DFT results

## Ir2NiSi2 in P3m1
PBEsol+DMFT results
long-time d-shell moment in the paramagnet (maximum over sites): 0.201 Bohr magnetons
largest equal-time local magnetic moment of any d shell: 1.075 Bohr magnetons
quasiparticle mass renormalization: 1.319

## WRu4NiAl2 in R-3m
PBEsol+DMFT results
long-time d-shell moment in the paramagnet (maximum over sites): 0.231 Bohr magnetons
largest equal-time local magnetic moment of any d shell: 1.469 Bohr magnetons
quasiparticle mass renormalization: 1.348

## Fe4Al3 in I4/mmm
PBEsol+DMFT results
long-time d-shell moment in the paramagnet (maximum over sites): 1.323 Bohr magnetons
largest equal-time local magnetic moment of any d shell: 2.099 Bohr magnetons
quasiparticle mass renormalization: 2.983

## LaTi2B2 in I4/mmm
PBEsol+DMFT results
long-time d-shell moment in the paramagnet (maximum over sites): 0.187 Bohr magnetons
largest equal-time local magnetic moment of any d shell: 1.578 Bohr magnetons
quasiparticle mass renormalization: 1.173

## TaCoNi2Al4 in P4/mmm
PBEsol+DMFT results
long-time d-shell moment in the paramagnet (maximum over sites): 0.498 Bohr magnetons
largest equal-time local magnetic moment of any d shell: 1.513 Bohr magnetons
quasiparticle mass renormalization: 1.459

## BaRuO4 in I4_1/amd
PBEsol+DMFT results
long-time d-shell moment in the paramagnet (maximum over sites): 1.270 Bohr magnetons
largest equal-time local magnetic moment of any d shell: 1.949 Bohr magnetons

## HfTi2P4 in Immm
PBEsol+DMFT results
long-time d-shell moment in the paramagnet (maximum over sites): 0.128 Bohr magnetons
largest equal-time local magnetic moment of any d shell: 1.601 Bohr magnetons
quasiparticle mass renormalization: 1.103

## CoNiC2 in Pm
PBEsol+DMFT results
long-time d-shell moment in the paramagnet (maximum over sites): 0.340 Bohr magnetons
largest equal-time local magnetic moment of any d shell: 1.461 Bohr magnetons
quasiparticle mass renormalization: 1.573

## Mn2C in Pnnm
PBEsol+DMFT results
long-time d-shell moment in the paramagnet (maximum over sites): 0.979 Bohr magnetons
largest equal-time local magnetic moment of any d shell: 2.184 Bohr magnetons
quasiparticle mass renormalization: 2.208

## Ta3Fe2Cu in P4/mmm
PBEsol+DMFT results
long-time d-shell moment in the paramagnet (maximum over sites): 0.827 Bohr magnetons
largest equal-time local magnetic moment of any d shell: 1.851 Bohr magnetons
quasiparticle mass renormalization: 1.979

## Mn2CoPt2Ni in P4mm
PBEsol+DMFT results
remark: not the ground state
long-time d-shell moment in the paramagnet (maximum over sites): 3.927 Bohr magnetons
largest equal-time local magnetic moment of any d shell: 4.032 Bohr magnetons

## CoAlGe in P4/nmm
PBEsol+DMFT results
long-time d-shell moment in the paramagnet (maximum over sites): 0.108 Bohr magnetons
largest equal-time local magnetic moment of any d shell: 1.315 Bohr magnetons
quasiparticle mass renormalization: 1.220

## Y4CoCuS2 in Amm2, +3% isotropic strain within the (001) plane
PBEsol+DMFT results
long-time d-shell moment in the paramagnet (maximum over sites): 0.279 Bohr magnetons
largest equal-time local magnetic moment of any d shell: 1.473 Bohr magnetons
quasiparticle mass renormalization: 1.150

## spinel nickel germanate, P = 5 GPa
PBEsol+DMFT results
long-time d-shell moment in the paramagnet (maximum over sites): 1.868 Bohr magnetons
largest equal-time local magnetic moment of any d shell: 1.903 Bohr magnetons

## CoNiV2As4 in P-3m1
PBEsol+DMFT results
long-time d-shell moment in the paramagnet (maximum over sites): 0.233 Bohr magnetons
largest equal-time local magnetic moment of any d shell: 1.892 Bohr magnetons
quasiparticle mass renormalization: 1.286

## HfMoNb in P3m1
PBEsol+DMFT results
long-time d-shell moment in the paramagnet (maximum over sites): 0.094 Bohr magnetons
largest equal-time local magnetic moment of any d shell: 1.751 Bohr magnetons
quasiparticle mass renormalization: 1.072